First-principles data

Calculations on ordered Zr0.5Ti4.5Ge3 [Amm2] (at 3 GPa) with r2SCAN yield a V/N of 16.1 Å³/atom.

With PBE, we obtain for C5Hf2Ta3 [C2/m] a ⟨d⟩ from the Hf site to its 6 NNs of 2.281 Å.

With HSE06, we obtain for O4SiTi [P2] a computed Eg (direct) of 5.724 eV.

With PBE+D3(BJ), we obtain for CO4Si [C222_1] (remark: doubtful: it includes the strain energy of another functional's geometry) a formation energy from the elements of -1.84 eV atom⁻¹.

Calculations on MoRu3 [Imm2] (+0.75% uniaxial strain along [001]) with PET-OMat-S (machine-learned potential) yield an E_strain of 0.887 meV atom⁻¹ and a uniaxial stress (+ tensile, − compressive) of 2.594 GPa.

With mBJ, we obtain for NiSi3P4 [I-42m] a computed Eg (direct) of 0.760 eV.

With PET-OMAD-S (machine-learned potential), we obtain for hexagonal MoP a formation energy from the elements of -0.76 eV atom⁻¹.

Calculations on SSeW [P-6m2] with PBE+D3(BJ) yield a ρ_calc of 8.656 g cm⁻³, a mean nearest-neighbour (NN) spacing of 2.473 Å, a unit-cell edge length a of 3.221 Å, a unit-cell parameter c of 12.59 Å and a ⟨d⟩ from the W site to its 6 NNs of 2.473 Å.

Calculations on Ce3In [Pm-3m] (-0.75% biaxial strain in the (110) plane) with PET-OMat-S (machine-learned potential) yield a V/N of 28.0 Å³/atom.

Calculations on Pb2SSe [R-3m] with PBE yield an energy relative to the Pmm2 phase of -7.31 meV atom⁻¹.

With PBE, we obtain for WMoN2 [C2/m] (+1% uniaxial strain along [010]) a V/N of 10.2 Å³/atom.

With SCAN, we obtain for YSc2In2N5 [Amm2] an electron effective mass m* of 0.34 m_0.

Calculations on Co2FeMn [I-4m2] with PET-OMat-S (machine-learned potential) (remark: not the ground state; without LO-TO splitting) yield a highest Γ-point phonon frequency of 248 cm-1.

With LDA, we obtain for LiBaTiH6 [F-43m] a computed band gap of 0.00 eV.

With PET-MAD-S 1.6 (machine-learned potential), we obtain for Cl12GaK4Ta [R-3m] a formation energy from the elements of -1.87 eV atom⁻¹.

Calculations on Mg4AlNbO8 [I-4] with r2SCAN yield a computed band gap of 4.11 eV.

With EAM (force field), we obtain for CoFe2Ni [P4/mmm] a bulk elastic modulus of 141 GPa.

Calculations on ordered Ge0.5Si0.5O2 [Cmmm] with PBEsol yield a lowest q = 0 optical phonon frequency ν_opt (minus sign if imaginary) of 181.6 cm-1, a one-third of the trace of the high-frequency dielectric tensor of 3.886 and an isotropically averaged refractive index n(λ → ∞) of 1.971.

With PET-OMat-S (machine-learned potential), we obtain for PtNiCu2 [C2/m] (at 3 GPa) a lowest q = 0 optical phonon frequency ν_opt (minus sign if imaginary) of 108.8 cm-1.

Calculations on RuCo [R-3m] (on the lattice of RuIr) with PBEsol yield a net spin moment of 0.72 μB per atom.

With PET-OMat-S (machine-learned potential), we obtain for an atomically thin sheet of S2SeTeV2 a formation energy from the elements of -0.70 eV atom⁻¹.

Calculations on O3ScY [R3c] with LDA yield a V/N of 12.3 Å³/atom.

With PBEsol, we obtain for BaCaO6Ti2 [Cm] (remark: doubtful: it relaxed to a cell whose proportions differ from the given one's by over 8%) a V/N of 12.1 Å³/atom.

Calculations on SnSiGe2 [P-4m2] (+1% biaxial strain in the (001) plane) with PBE yield a unit-cell edge length a of 4.207 Å, a unit-cell parameter c of 5.879 Å, a ρ_calc of 4.660 g cm⁻³, a mean nearest-neighbour (NN) spacing of 2.529 Å, a minimum first-shell coordination distance d_min of Ge of 2.489 Å and a longest Ge–X distance (X = first-shell neighbor) of 2.649 Å.